Calculated properties

DFT-PBEsol gives HgMg4SSe4 [R3m] a mean electron effective mass of 0.12 m_e.

DFT-r2SCAN predicts that MgCd2Te3 [Cc] has a mean electron effective mass of 0.14 m_e.